Calculated properties

interstitial H near the interface of SiO2 on the polar faces of Al0.25Ga0.75N, 2.6 Å into the Al0.25Ga0.75N from interface 2, the N face, (000-1), of Al0.25Ga0.75N against SiO2, bonded to 1 N at charge +1, bonded to 3 Al at charge -1; DFT (r2SCAN) (remark: one site in one model; a metastable level in HSE06; the H stays a proton, with its electrons on the stack's own atoms; its depth differs with its charge; the same calculation in HSE06 missed its lab check); ε(0/-1) − E_VBM, Al₀.₂₅Ga₀.₇₅N 1.88 eV
an Al vacancy near the interface of Si3N4 on the polar faces of Al0.25Ga0.75N, 3.2 Å into the Al0.25Ga0.75N from interface 1, the metal face, (0001), of Al0.25Ga0.75N against Si3N4, at a site bonded to 4 N; DFT (r2SCAN) (remark: one site in one model; the defect moves or rebonds away from this site; the same calculation in HSE06 missed its lab check); ε(0/-1) − E_VBM, Al₀.₂₅Ga₀.₇₅N 0.97 eV; ε(-1/-2) − E_VBM, Al₀.₂₅Ga₀.₇₅N 1.36 eV
N vacancy with added H near the Al₂O₃/Al₀.₂₅Ga₀.₇₅N(0001) interface, d = 1.5 Å into Al₀.₂₅Ga₀.₇₅N, interface 1: Ga-polar Al₀.₂₅Ga₀.₇₅N(0001)/Al₂O₃; TASK (remark: one site in one model; a metastable level in HSE06; includes a wider rearrangement of the stack; its depth differs with its charge; the same calculation in HSE06 missed its lab check); ε(0/-1) − E_VBM, Al₀.₂₅Ga₀.₇₅N 3.51 eV; ε(-1/-2) − E_VBM, Al₀.₂₅Ga₀.₇₅N 3.29 eV